With HSE06, we obtain for As1 Mg1 P1 Si1 [Cc, No. 9] (P1 configuration, 67% heteroatomic pairs) a density of 2.991 g/cm³ and a mean distance to the nearest neighbour of 2.347 Å. Calculations on Ge1 Nb2 [I4/mcm, No. 140] with PBEsol+DMFT yield a largest lasting moment of a d shell in the paramagnet of 0.133 μB, a largest instantaneous moment of a d shell of 1.736 μB and a mass enhancement of the quasiparticles of 1.107. With HSE06, we obtain for SrZnS2O8 [P-3] a calculated band gap of 7.3 eV. Calculations on Cl2 Ti1 [Fmm2, No. 42] with rVV10 (remark: doubtful) yield a hole mass (harmonic mean over directions) of 0.976 m_e.